With r2SCAN, we obtain for an In atom (bonded to 5 O; 2.63 Å from the defect) at interstitial H (charge +1; as a hydroxyl; nearest metals In at 2.6 Å, In at 2.7 Å, Zn at 2.9 Å, In at 2.9 Å and In at 3.1 Å) in amorphous multicomponent oxide with In, Ga and Zn cations in a mole ratio of 3:1:1 (remark: not checked against measurements; a learned potential made the glass; without the cell's charged background, about 0.2 eV higher per unit of positive charge; with the core hole its sign may differ) an In 1s binding energy shift in the initial-state approximation, relative to the In mean in the pristine film of 0.11 eV and an initial-state In 1s core-level binding energy shift relative to the same atom in the defect-free structure of 0.29 eV.
Calculations on the etch step CH3F(g) → CH3 (on 1 O) + F (on 1 Ti) (CH3F breaking its C-F bond) on pristine anatase TiO2(001) (1.28 nm² surface cell) with ωB97M-V//r2SCAN+rVV10 (remark: not checked against measurements; a higher saddle may lie on the way; the saddle covers only a later part of the step) yield an Ea from the adsorbed state of 1.43 eV and an ETS relative to the separated reactants of 0.67 eV.
With RPBE//rev-vdW-DF2, we obtain for the elementary step cyclo[C(CH2CH3)(SiH)CHCHCHCH]* → cyclo[C(CH2CH3)(Si)CHCHCHCH]* + H* on the Ni/Si-terminated NiSi(111) surface (remark: not checked against measurements; the surface itself rearranges) an energy of reaction with all species adsorbed separately of -0.32 eV.
Calculations on Si-N bond breaking by H2O (H3PO4-assisted, aqueous, Si3N4 cluster model Si(NH2)2F-N(SiH3)2) (3 additional explicit water molecules, 1 M etchant, associative mechanism) with LC-ωPBE-D3(BJ)/SMD//B3LYP-D4 (remark: this method missed its lab check) yield a ΔGRC relative to isolated reactants (T = 25 °C) of 19.1 kJ/mol, a free energy of the Si–O bond-forming transition state TS1 relative to the isolated reactants at 25 °C of 23.6 kJ/mol, a free-energy difference at 25 °C (first intermediate, an adduct, minus separated reactants) of 4.4 kJ/mol, a free energy of intermediate 2 (an adduct) with respect to the isolated reactants at 25 °C of -15.7 kJ/mol, a Gibbs energy ΔG of transition state 3 (hydrogen transfer step) with respect to infinitely separated reactants at 25 °C of -15.3 kJ/mol and a free energy of adduct intermediate IM3 with respect to the isolated reactants at 25 °C of -45.4 kJ/mol.
Calculations on Si–Si bond rupture in aqueous medium with HF as the etching species (silicon represented by the cluster SiH2(OH)–SiH2SiH3) (3 additional explicit water molecules, 1 M etchant, associative mechanism) with ωB97M-V/C-PCM//B3LYP-D4 (remark: this method missed its lab check) yield a Gibbs energy of activation at 25 °C taken as the largest increase from the reactants or any preceding minimum of 84.2 kJ/mol and a log10 of the Eyring rate constant per bond (s⁻¹) at 25 °C and 1 M etchant of -2.0.
Calculations on SiH2OH(a) → SiH2(a) + OH(a) on the (110) face of CsCl-prototype RuSi terminated by both Ru and Si with r2SCAN+rVV10//rev-vdW-DF2 (remark: not checked against measurements) yield an energy of reaction with all species adsorbed separately of 1.09 eV.
With ωB97M-V//ωB97X-D3(BJ), we obtain for gaseous NiCl2(AsH3) (name: (arsine)dichloronickel) a Ni 3d AO contribution to the excess-electron MO (optimized anion) of 90 %, a Cl 3p AO contribution to the excess-electron MO (optimized anion) of 9 % and a √⟨r²⟩ of the excess-electron orbital at the anion's equilibrium structure of 1.1 Å.
Calculations on Nb on Mo's site beside O on S's site in free-standing monolayer 2H-MoS2 with dielectric-dependent range-separated hybrid r2SCAN yield a most stable charge state for EF at midgap of -1 e, a maximum stable defect charge q_max of 0.00 e and a minimum stable defect charge q_min of -1 e.
With r2SCAN on r2SCAN+rVV10 geometries, we obtain for a Mo atom (in C10H24MoN3; bonded to 3 N, and to N of the surface) of the adsorbed product of the step N-H* + Mo(NtBu)2(NMe2)2 → N-Mo(NtBu)2(NMe2)* + HNMe2 on NH2- and NH-covered beta-phase Si3N4(0001) (6.0 and 6.0 per nm², respectively) (θ = 0.67 nm⁻²) (remark: the product may have lower forms) a Mo Bader charge (ground state) of 2.24 e, a final-state Bader charge of Mo, including the core-hole charge of 1.88 e and a number of electrons gained by the adsorbate on core-hole formation from Bader analysis, which overestimates the charge transfer of 0.33.
With ωB97M-V/SMD//B3LYP-D4 with no outer waters, we obtain for aqueous [Hf(C4H3O6)(OH)2(H2O)]⁻ (distorted octahedral, singlet, ligand bound by 1 alcohol O and 2 carboxyl O, protonated at alcohol O; ligand, in any protonation state: L-tartrate) a Wiberg bond order from Hf to the ligand's alcohol O of 0.72, a Wiberg bond order, Hf–carboxyl O (minimum) of 0.39, a highest Hf–O(carboxyl) Wiberg bond order of 0.41, a lowest Hf–OH WBI of 0.84, a Hf–OH Wiberg bond order (highest value) of 0.86 and a Hf–OH₂ bond order (Wiberg) of 0.35.
Calculations on a single Ir adatom on Ti(0001) with r2SCAN+rVV10 (remark: this method missed its lab check on barriers) yield an Ea for hopping along the fast-diffusion direction of 0.272 eV.
With r2SCAN+rVV10, we obtain for MoCl5 on NH2/OH/NH-terminated amorphous Si2N2O (1.7/3.4/3.4 groups per nm²) (associative (non-dissociative) adsorption at 0.85 nm⁻²) (remark: one small patch, and a learned potential made the glass; the surface is metastable, as it has a lower form; a bond of the surface opens) a Bader net charge on the adsorbed molecule or its fragments of -0.55 e, a vacuum energy level shift on adsorption of 1.02 eV and a modulus of the adsorbate's Hirshfeld-projected spin magnetic moment of 1.05 μ_B.